| compound | space group | system | measured | functional | remark | calculated Eg [eV] |
|---|---|---|---|---|---|---|
| AuCuAl2Se4 | I-4 | +1.12% shear strain between [100] and [001] | - | rVV10 | - | 0.48 |
| scheelite-type YVO4 | I41/a | - | YVO4 (I41/amd): optical gap 4.0 eV (absorption edge, approximate) | GW (G0W0@r²SCAN) | - | 4.74 |
| MgLa2TiO6 | C2/m, monoclinic | - | - | HSE | - | 5.03 |
| Na2MnSnS4 | I-4, tetragonal | (001)-plane biaxial strain: +3% | unstrained NaSn0.5Mn0.5S2 (alloy, trigonal, R-3m): band gap 0.7 eV | HSE | - | 2.91 |
| LiLaOS | P4/nmm, tetragonal | - | - | r²SCAN | - | 3.67 |
| ZnBi2SnO6 | R3 | - | - | GW (G0W0@PBEsol) | - | 4.06 |
| Mg2HgO3 | C2/c, monoclinic | - | - | HSEsol | - | 0.93 |
| CaScTaCu2 | I-4m2, tetragonal | - | - | HISS | doubtful: it relaxed to a cell whose proportions differ from the given one's by over 8% | 0.00 |
| RbKNaTiOF5 | Imm2, orthorhombic | - | - | HSE | - | 6.22 |
| In5GaP4Sb2 | C222, orthorhombic | - | - | WC | - | 0.00 |
| PbTiO3 | Imma, orthorhombic | - | - | HSE | - | 3.00 |
| NaIrSe2 | R3m, rhombohedral | lattice parameters set to NaIrS2 values | - | GW (G0W0@r²SCAN) | - | 1.43 |